Calculated properties

crystal	space group	method	DOS within ~0.4 eV of E_F [states/eV per atom]
PbGe2Se3	Cmcm	optPBE-vdW	0.171